Calculated properties

Ru2AgCu5 (P3m1), -3% uniaxial strain along [0001] / DFT (r2SCAN) / average strain perpendicular to the loading direction: 0.790 %
SnC (#186), -1.6% [112̄0] uniaxial strain / DFT (r2SCAN) / average strain perpendicular to the loading direction: 0.323 %